First-principles data

According to detailed balance with unit sticking on rev-vdW-DF2, MeCpH adsorbed on Ir(211) (MeCpH: 1-methylcyclopentadiene) (remark: this method missed its lab check on binding energies) has a log10 k_des(200 °C) in s⁻¹ of -16.6, a log10 k_des(300 °C) in s⁻¹ of -10.5 and a log10 k_des(400 °C) in s⁻¹ of -6.1. According to HSE06 ΔSCF on r²SCAN+rVV10 geometries, a C atom (in C2H4O; bonded to 3 H and C) of reacted MeCHO (turned into C2H5O2 (with OH from the slab, on Si)) on (101) surface of α-cristobalite SiO2 with a single-silanol density of 4.9 nm⁻² (θ = 0.61 nm⁻²) (remark: its lab check passed, but had no case like this; other products may be lower) has a C 1s binding energy (referenced to the vacuum level of the adsorbate-free surface, calibrated to one measured line) of 290.61 eV. According to B2GP-PLYP-D3(BJ)//ωB97X-D3(BJ), the gas-phase ion-pair formation e⁻ + SiMe3Br → SiMe2Br⁺ + CH3⁻ + e⁻ (remark: not checked against measurements) has a thermodynamic threshold energy at 0 K of 10.53 eV. At the r²SCAN molecular dynamics level, one impact of a neutral 15 eV Ar atom on clean Cu(111) (perpendicular impact on a slab at 0 K, lateral offsets of 0.71 and 1.90 Å from two uppermost Cu atoms, depth positive below the highest host atom and negative above) (remark: one trajectory, not a mean) shows an instantaneous projectile kinetic energy (t = 1.3 fs) of 15.02 eV, an instantaneous projectile kinetic energy (t = 8.9 fs) of 14.97 eV, an instantaneous projectile kinetic energy (t = 16.6 fs) of 14.74 eV, an instantaneous projectile kinetic energy (t = 24.4 fs) of 13.61 eV, an instantaneous projectile kinetic energy (t = 33.1 fs) of 6.62 eV and an instantaneous projectile kinetic energy (t = 35.2 fs) of 4.09 eV. According to r²SCAN+rVV10//rev-vdW-DF2, the elementary step SiHN(C(CH3)(NCH3))(CH3)* → SiH* + Me-amd* on the (0001) surface of ruthenium (Me-amd: N,N'-dimethylacetamidinate) (remark: not checked against measurements) has a reaction energy for separately adsorbed reactants and products of -0.17 eV. According to HSE06 (partly with r²SCAN force constants) + T-matrix and Boltzmann transport, the fluorine interstitial in gallium nitride (GaN) (defect charge -1, conc. 1E20 cm-3, w/o free-carrier scattering, directional avg.) (remark: the same calculation in r2SCAN missed its lab check on dopants that give free carriers; the defect's scattering is probably a little low) has a thermal conductivity (lattice part, 200 K) of 257 W/(m K), a thermal conductivity (lattice part, 400 K) of 125 W/(m K) and a thermal conductivity (lattice part, 600 K) of 83.7 W/(m K). According to detailed balance with unit sticking on r²SCAN+rVV10//rev-vdW-DF2, CH3 on Mo(111) (remark: the same calculation in rev-vdW-DF2 missed its lab check on binding energies) has a log10 k_des(200 °C) in s⁻¹ of -8.7, a log10 k_des(300 °C) in s⁻¹ of -4.4 and a log10 k_des(400 °C) in s⁻¹ of -1.3. According to r²SCAN+rVV10, a top Al atom (originally bonded to 5 F) carrying 1 hfac (the surface has 1 F fewer) on α-phase AlF3(11-20) (1.39 nm² surface cell) has a net Bader charge on the Al atom of 2.65 e, a total Bader charge of the ligands of -0.86 e, an outward relaxation of the Al atom of 0.10 Å, a d_min(Al–surface) of 1.81 Å and a number of remaining Al–surface bonds of 4. According to rev-vdW-DF2, SiCl adlayer on the Ni/Si-terminated NiSi(111) surface (surface cell area 1.16 nm²) (remark: not checked against measurements; the surface itself rearranges) has an adlayer energy of formation normalized per adsorbate, 5.2 adsorbates per nm², reference gases SiH4, HCl and H2 of -1.42 eV. At the DFT (PBEsol) level, ZrO2 (polar orthorhombic Pca2₁) doped with Ca on 3.12% of the cation sublattice and charge-balanced by vacancies on 1.56% of O sites ((001)-oriented film, ε = 0% (biaxial), one Zr31CaO63 special quasirandom structure, monodomain, x1 along the long cell axis, x3 along P referenced to fluorite) (remark: not checked against measurements) shows an out-of-plane d33,f of a substrate-clamped film of -3.84 pm/V. At the LDA on r²SCAN+rVV10 geometries level, Ta_Hf at the 180° domain wall on (010) in polar orthorhombic HfO2 (space group Pca2_1) (unflipped tetragonal distortion, zero polar-layer shift across the wall, q = +1, defect at x = 0, y = 0, z = 0 of the nonpolar parent cell, areal density 1/(53 Å²) on the wall) (remark: not checked against measurements; uncorrected for its images' field, which can attract the wall) shows a defect–wall interaction energy, with attraction counted as positive of 0.182 eV and a defect energy offset between the two domains, magnitude of 0.002 eV. At the scalar-relativistic r²SCAN level, a pair of neutral Al and Rb atoms in vacuum (lowest state found, classical two-body scattering using the repulsive portion of V(R), COM collision energy) (remark: not checked against measurements) shows a momentum-transport cross section for collisions at 100 eV of 3.91 Å², a momentum-transport cross section for collisions at 300 eV of 2.12 Å², a momentum-transport cross section for collisions at 1000 eV of 1.02 Å² and a momentum-transport cross section for collisions at 3000 eV of 0.466 Å². According to DFT (r2SCAN), a free-standing [100] nanowire (d = 1.25 nm) of tetragonal niobium arsenide (NbAs) in I41md (24 atoms per unit cell, composition Nb12As12, T = 300 K, transport along the wire axis, projected onto atomic spheres) (remark: partly reconstructed from the ideal cut; magnetic here, unlike the bulk, perhaps spuriously; functionals differ widely on its moments; its moments gain little, and may vanish with more k-points) has a relative contribution of under-coordinated atoms to the ballistic conductance of 56.0 %. At the unimolecular rate theory on ωB97M(2)//PBE0-D3(BJ) level, gaseous AlHI2 (partial pressure 10 Pa in 100 Pa of N2) (remark: the same calculation in ωB97M-V missed its lab check on main-group rates) shows a log10 of the total first-order rate constant for one-step unimolecular decomposition, in s⁻¹, at 100 °C of -23.0, a log10 of the total first-order rate constant for one-step unimolecular decomposition, in s⁻¹, at 200 °C of -15.7, a log10 of the total first-order rate constant for one-step unimolecular decomposition, in s⁻¹, at 300 °C of -11.1, a log10 of the total first-order rate constant for one-step unimolecular decomposition, in s⁻¹, at 400 °C of -7.8 and a temperature where the summed rate of all one-step unimolecular decomposition channels equals 0.01 s⁻¹ of 720 °C. According to LC-ωPBE-D3(BJ)/SMD//B3LYP-D4 with no outer waters, the aqueous conversion of [Cd(HPO4)(H2O)5] (distorted octahedral, singlet, ligand bound by 1 phosphoryl O, protonated at phosphoryl O) to [Cd(HPO4)(H2O)6] (capped trigonal prismatic, singlet, ligand bound by 1 phosphoryl OH, protonated at coordinated phosphoryl O) (balanced by liquid water; ligand, in any protonation state: phosphate) (remark: not checked against measurements) has a standard Gibbs energy change (ΔG°, 25 °C) of 20.3 kJ/mol. At the DFT (r2SCAN) level, an interstitial O2 molecule in amorphous Ga-Zn oxide (Ga:Zn = 1:2) (charge -2, as a peroxide ion, with O bonded to Zn at 1.97 Å, Zn at 2.10 Å, and O bonded to Zn at 2.04 Å, Zn at 2.09 Å, Zn at 2.20 Å) (remark: a learned potential made the glass) shows a d_O–O of 1.486 Å, a highest harmonic vibrational frequency of the defect atoms (host fixed) of 858 cm⁻¹ and a mean q_Bader of that O of -0.71 e. At the hybrid DFT (HSE06) level, a substitutional mercury impurity at the gallium site in monoclinic indium gallium zinc oxide (InGaZnO4) in P2/m (Ga and Zn ordered in rows, charge 0, spin 1/2, about Cs symmetry, nucleus: Zn with 5 O at 1.98 to 2.18 Å, 2.07 Å from the atom with the most spin, mean of 2 alike) shows a quadrupole coupling constant of ⁶⁷Zn of 15.5 MHz, an asymmetry of the EFG tensor of 0.52, a net spin within the atom's Voronoi cell of -0.001 electrons, a s contribution to the site's PAW-sphere spin magnetisation of -0.002 electrons, a p-projected spin magnetization within the atom's PAW sphere of -0.002 electrons and a d contribution to the site's PAW-sphere spin magnetisation of 0.002 electrons. According to HSE06 on r²SCAN geometries, the Hf primary knock-on atom (PKA) in hafnium oxide (HfO2) (monoclinic baddeleyite structure, axes a < b < c, β = 99°, bonded to 7 O, 192-atom cell at 0 K, kicked along [1 0.27 -0.19], 39° from pointing at a bonded neighbour, on a line that passes 0.9 Å from the O atom 4.3 Å ahead, one trajectory after a recoil of 11.9 eV) (remark: not checked against measurements) has a stored energy E_stored of the displacement damage after structural relaxation of 2.85 eV. According to ωB97M-V//ωB97X-D3(BJ), the gas-phase dissociative ionization e⁻ + tBuBr → tBu⁺ + Br + 2 e⁻ (parent molecule: tert-butyl bromide) has a thermodynamic threshold energy at 0 K of 9.51 eV. According to rev-vdW-DF2//r²SCAN+rVV10, the etch step (*Si)SiF3 → *SiF + SiF2(g) (SiF2 leaving) on Si(111), with one H on each top Si atom (1.15 nm² cell) (remark: r2SCAN+rVV10 missed its lab check on desorption) has an energy change of reaction through to fully separated products of 1.98 eV and a reaction energy of the product desorption step of 0.23 eV. According to r²SCAN+rVV10, a Cl atom (bonded to Ta, and to Ti of the surface; one of 4 alike) of intact adsorbed TaCl5 on clean (100) surface of TiN (θ = 0.86 nm⁻²) has a Cl–Ta bond length of 2.43 Å, an adsorbate–surface Cl–Ti bond length of 2.46 Å and a vertical position with respect to the top non-H surface atom prior to adsorption of 2.4 Å. According to harmonic transition-state theory on r²SCAN+rVV10//rev-vdW-DF2, the reaction AlH2* → AlH* + H* on Al/Ni-terminated NiAl(110) (remark: the same calculation in rev-vdW-DF2 missed its lab check on barriers) has a log10(k1/s⁻¹), forward step, T = 200 °C of 12.4, a log10(k1/s⁻¹), forward step, T = 300 °C of 12.6, a log10(k1/s⁻¹), forward step, T = 400 °C of 12.7 and a log10 of the site-normalized backward rate constant in s⁻¹ at unit coverages, 300 °C of 11.2. At the rev-vdW-DF2 with spin-orbit coupling level, a parallel bilayer of MoS2 in AbA BcB stacking (under a vertical pressure of 1 GPa, sites lettered from the bottom, anions in capitals) (remark: not checked against measurements) shows a zone-center VBM energy with the top-side vacuum level set to zero of -5.658 eV, a layer-projected weight of the valence band maximum (VBM) on layer 1 from the bottom of 46 %, a layer-projected weight of the valence band maximum (VBM) on layer 2 from the bottom of 54 %, a conduction band minimum at 0.53 of the way along Γ–K relative to the top vacuum level of -4.511 eV, a projected weight of the lowest-energy conduction band state on layer 1 from the bottom of 64 % and a projected weight of the lowest-energy conduction band state on layer 2 from the bottom of 36 %. According to DFT (r2SCAN), a substitutional germanium impurity at the copper site in tetragonal intermetallic CuAl2 in I4/mcm has an Ω_rel (supercell size: 192 sites) of 8.7 Å^3 and a shortest defect–Cu distance of 2.39 Å.